Computed values

Crystal & Symmetry & System & Functional & Remark & Result \\
\hline
RbBrF2 & R-3m & on the lattice of CsBrF2 & SCAN & doubtful: it relaxed to a cell whose proportions differ from the given one's by over 8% & hole mass (harmonic mean over directions) 4.023 m_e \\
tetragonal TiCaO$_3$ & - & under uniaxial strain of +2.4% in the [100] direction & DFT (PBEsol) & doubtful & hole mass (harmonic mean over directions) 1.956 m_e \\
MoPbBa$_2$O$_6$ & C2/m & - & DFT (PBEsol) & doubtful & hole mass (harmonic mean over directions) 0.382 m_e \\
AlInS$_2$Se & Cmc2$_1$ & (010) biaxial strain, ε = +1.5% & rev-vdW-DF2 & - & hole mass (harmonic mean over directions) 0.790 m_e; energy relative to the unstrained cell 3.605 meV/atom; mean in-plane stress, positive in tension 1.664 GPa \\
Ge4Se3Te & - & sheet & DFT (PBEsol) & - & hole mass (harmonic mean over directions) 0.111 m_e \\
HgCu$_2$SiSe$_4$ & I$\bar{4}$2m & - & r2SCAN meta-GGA & doubtful: the gap is so narrow that the bands may be inverted & hole mass (harmonic mean over directions) 0.164 m_e \\
Mg3ZnS4 & P-43m & - & r2SCAN meta-GGA & - & hole mass (harmonic mean over directions) 0.638 m_e \\
SnS$_2$O$_6$ & P$\bar{3}$m1 & - & rev-vdW-DF2 & doubtful: two programs disagree under rev-vdW-DF2 & hole mass (harmonic mean over directions) 3.573 m_e \\
GaCrB$_2$O$_6$ & R$\bar{3}$ & - & WC & doubtful & hole mass (harmonic mean over directions) 3.913 m_e \\
CS$_2$ & Cmce & at p = 2 GPa & r²SCAN+D3(BJ) & - & hole mass (harmonic mean over directions) 0.844 m_e; median energy of the optical transitions 4.228 eV \\
WV$_2$O$_8$ & P1 & P1 atomic arrangement with 75% mixed pairs & EV93 & - & hole mass (harmonic mean over directions) 2.177 m_e \\
stibnite-type Bi$_2$S$_3$ & - & under uniaxial strain of -3% in the [001] direction & r²SCAN+D3(BJ) & - & hole mass (harmonic mean over directions) 0.791 m_e; energy relative to the unstrained cell 4.315 meV/atom; uniaxial stress, positive in tension -1.829 GPa \\
HfTiSnS₆ & #156 & - & AK13 & - & hole mass (harmonic mean over directions) 1.533 m_e \\
ordered Zn$_{0.5}$Mg$_{0.5}$Se & Pmc2$_1$ & - & DFT (PBEsol) & - & hole mass (harmonic mean over directions) 0.378 m_e; shear modulus (Hill average) 19.31 GPa; Young's modulus (Hill average) 51.92 GPa; Poisson's ratio (Hill average) 0.344; longitudinal speed of sound in a polycrystal 4.381 km/s \\
Pb2Ti4O9F2 & C2/m & -2% biaxial strain in the (010) plane & GLLB-SC & - & hole mass (harmonic mean over directions) 1.803 m_e \\
Al$_2$Ga$_6$Se$_5$S$_3$ & P3m1 & (0001) biaxial strain, ε = +1.5% & r²SCAN+D3(BJ) & - & hole mass (harmonic mean over directions) 0.545 m_e; energy relative to the unstrained cell 4.073 meV/atom; mean in-plane stress, positive in tension 1.907 GPa \\